DFT results

ReMo2Se2Te4 (P-6m2)
functional: r2SCAN+rVV10
energy of formation: -0.23 eV per atom

HfTi3Zn4 (I4/mmm)
functional: hybrid DFT (HSE06)
energy of formation: -0.13 eV per atom

ScHfPtPd (F-43m)
functional: SevenNet-l3i5 (machine-learned potential)
energy of formation: -0.98 eV per atom

Ba2AgAuAs2 (P-6m2)
functional: SevenNet-0 (machine-learned potential)
energy of formation: -0.90 eV per atom

SrAgIn2 (R3m)
functional: hybrid DFT (HSE06)
energy of formation: -0.33 eV per atom

Mg2ZnNi (P4/mmm)
functional: PET-OMat-S (machine-learned potential)
energy of formation: -0.11 eV per atom

Mg3Ni4Pd2Sb3 (Imm2)
functional: GAM
energy of formation: -0.35 eV per atom

Sc4PbGe3 (Cm)
functional: DFT (r2SCAN)
energy of formation: -0.74 eV per atom